* BaFeSn$_2$F$_8$ (P$\bar{1}$, No. 2): r2SCAN+U electrons per atom (filled shells, Sn 5p) 0.9, band centre from the valence band top (filled shells, Sn 5p) -4.27 eV, electrons per atom (filled shells, F 2p) 5.7, band centre from the valence band top (filled shells, F 2p) -4.78 eV
* BaSrZrNbO6 (F-43m): r²SCAN electrons per atom (filled shells, Ba 5p) 5.9, band centre from the Fermi level (filled shells, Ba 5p) -14.21 eV, electrons per atom (filled shells, Zr 4d) 2.0, band centre from the Fermi level (filled shells, Zr 4d) -6.02 eV, electrons per atom (filled shells, Nb 4d) 2.8, band centre from the Fermi level (filled shells, Nb 4d) -6.03 eV
* C$_6$H$_3$OP (Pnma, No. 62): r2SCAN+rVV10 electrons per atom (filled shells, C 2p) 3.0, band centre from the valence band top (filled shells, C 2p) -2.67 eV, electrons per atom (filled shells, H 1s) 0.7, band centre from the valence band top (filled shells, H 1s) -6.95 eV, electrons per atom (filled shells, P 3p) 1.8, band centre from the valence band top (filled shells, P 3p) -6.46 eV
* CsPaH$_2$F$_8$ (P$\bar{3}$, No. 147): r²SCAN electrons per atom (filled shells, H 1s) 0.2, band centre from the valence band top (filled shells, H 1s) -5.29 eV, electrons per atom (filled shells, F 2p) 5.4, band centre from the valence band top (filled shells, F 2p) -1.47 eV
* La8Ga2Si (C2/m): r²SCAN electrons per atom (filled shells, Ga 4p) 2.1, band centre from the Fermi level (filled shells, Ga 4p) -1.33 eV, electrons per atom (filled shells, Si 3p) 2.7, band centre from the Fermi level (filled shells, Si 3p) -2.09 eV
* EuZnB$_5$O$_{10}$ (P2$_1$/c, No. 14): r²SCAN electrons per atom (filled shells, B 2p) 1.1, band centre from the valence band top (filled shells, B 2p) -5.36 eV, electrons per atom (filled shells, O 2p) 4.9, band centre from the valence band top (filled shells, O 2p) -3.20 eV
* orthorhombic PuPa$_3$N$_7$ (Cmcm): r²SCAN electrons per atom (filled shells, Pa 6d) 1.8, band centre from the valence band top (filled shells, Pa 6d) -3.63 eV, electrons per atom (filled shells, Pa 5f) 1.5, band centre from the valence band top (filled shells, Pa 5f) -2.06 eV, electrons per atom (filled shells, Pu 6d) 1.7, band centre from the valence band top (filled shells, Pu 6d) -3.68 eV
* La$_2$SbS$_5$Br (Pnma, No. 62): r²SCAN electrons per atom (filled shells, La 5d) 1.7, electrons per atom (filled shells, La 4f) 0.2, band centre from the valence band top (filled shells, La 4f) -1.32 eV, electrons per atom (filled shells, Sb 5s) 1.8, band centre from the valence band top (filled shells, Sb 5s) -8.07 eV, electrons per atom (filled shells, Sb 5p) 2.4
* C$_{12}$H$_{11}$Cl$_2$HgNOS (P$\bar{1}$, No. 2): r2SCAN+rVV10 electrons per atom (filled shells, N 2p) 2.4, band centre from the valence band top (filled shells, N 2p) -6.74 eV, electrons per atom (filled shells, H 1s) 0.7, band centre from the valence band top (filled shells, H 1s) -5.82 eV, electrons per atom (filled shells, Hg 5d) 9.9, band centre from the valence band top (filled shells, Hg 5d) -6.05 eV
* calcite-type GaBO$_3$: r²SCAN electrons per atom (filled shells, O 2p) 4.9, band centre from the valence band top (filled shells, O 2p) -2.91 eV
* Rb$_2$SrThS$_4$ (P2/m, No. 10): r2SCAN+rVV10 electrons per atom (filled shells, Rb 4p) 6.0, band centre from the valence band top (filled shells, Rb 4p) -10.01 eV, electrons per atom (filled shells, Th 6d) 2.2, electrons per atom (filled shells, Th 5f) 0.6, band centre from the valence band top (filled shells, Th 5f) -0.83 eV, electrons per atom (filled shells, S 3p) 5.1
* TlH$_2$PO$_3$ (Pna2$_1$, No. 33): r²SCAN electrons per atom (filled shells, Tl 6s) 1.9, band centre from the valence band top (filled shells, Tl 6s) -2.40 eV, electrons per atom (filled shells, Tl 6p) 0.5, band centre from the valence band top (filled shells, Tl 6p) -2.83 eV, electrons per atom (filled shells, H 1s) 0.7, band centre from the valence band top (filled shells, H 1s) -5.32 eV
* Sr2Cu3AuSb4 (P-4m2): r²SCAN electrons per atom (filled shells, Cu 3d) 9.8, band centre from the Fermi level (filled shells, Cu 3d) -3.16 eV, electrons per atom (filled shells, Au 5d) 9.7, band centre from the Fermi level (filled shells, Au 5d) -4.97 eV, electrons per atom (filled shells, Sb 5s) 1.8, band centre from the Fermi level (filled shells, Sb 5s) -9.63 eV
* C$_2$H$_8$N$_5$O$_3$P (P2$_1$/c, No. 14): r2SCAN+rVV10 electrons per atom (filled shells, O 2p) 5.0, band centre from the valence band top (filled shells, O 2p) -4.33 eV, electrons per atom (filled shells, N 2p) 3.7, band centre from the valence band top (filled shells, N 2p) -5.95 eV
* Zn2SnGeN4 (Pmn21): r²SCAN electrons per atom (filled shells, Zn 3d) 10, band centre from the valence band top (filled shells, Zn 3d) -5.41 eV, electrons per atom (filled shells, Sn 5s) 1.0, band centre from the valence band top (filled shells, Sn 5s) -8.61 eV, electrons per atom (filled shells, Sn 5p) 1.2, band centre from the valence band top (filled shells, Sn 5p) -4.11 eV
* Ti$_{10}$ZnSb$_5$ (I422, No. 97): r²SCAN electrons per atom (filled shells, Ti 3d) 3.1, band centre from the Fermi level (filled shells, Ti 3d) -1.47 eV, electrons per atom (filled shells, Zn 3d) 9.9, band centre from the Fermi level (filled shells, Zn 3d) -7.50 eV, electrons per atom (filled shells, Sb 5s) 1.5, band centre from the Fermi level (filled shells, Sb 5s) -10.59 eV